First-principles data

## Zr diffusion along the coincidence interface of Cu(111) with Al-terminated α-Al2O3(0001), 13:4 coincidence cell, rotation angle 13.9°, Al2O3 strained by -4.2% and -4.2%
RPBE results
remark: the same calculation in r2SCAN missed its lab check; an idealized interface; metastable, as the host can rebuild around the defect; the cell's two interfaces act on each other across the thin layer
energy of the Zr interstitial or interstitialcy above the most stable state of Zr there: 0.88 eV